Calculations on Ca6AlPbO2 (space group No. 225) with LDA (remark: doubtful: it includes the strain energy of another functional's geometry) yield a mixing energy relative to Ca3AlO and Ca3PbO in the Pm-3m structure of 10.95 meV atom⁻¹.